Simulation summary

[HSE06] CuInTeS [Cc] (remark: doubtful: it includes the strain energy of another functional's geometry): energy of mixing from CuInS2 and CuInTe2 in the I-42d structure = 27.90 meV/atom